Calculated properties

CoSn2 in I4/mcm was studied in r2SCAN meta-GGA, where its width of the energy window where the principal components of Re ε differ in sign equals 0.00 eV, its CIELAB chroma equals 3, its L* value equals 77, its a* equals 2, its CIE b* equals -1 and its plasma energy (minimum over polarisation directions) equals 3.73 eV.